DFT results

With r2SCAN+rVV10, we obtain for initially bare Ag(100), after adsorbing 18.1 Cl per nm² (1.33 nm² cell) (remark: a rebuilt layer, which a real surface needn't reach; from a provisional projection) an average ICOHP per intact Ag–Ag back bond before the surface is modified, for a lifted surface Ag that goes on to bind 4 added Cl of -0.77 eV and a bond-averaged ICOHP of the back bonds to Ag left intact by the modification (modified surface, outwardly displaced surface Ag bound to 4 added Cl) of -0.34 eV.